First-principles data

Within r2SCAN+rVV10, a 4-atom Rh cluster on the bare m-ZrO2(-111) surface (energetically best arrangement flat on the substrate) is found to have a shortest Rh-Rh distance within the cluster of 2.34 Å, a shortest distance to a surface O atom of 2.11 Å, a net Bader charge on the cluster of 0.19 e, a net Hirshfeld spin moment on the cluster of 3.8 μB and an adhesion energy against the free cluster frozen in this shape (positive if bound) of 5.56 eV.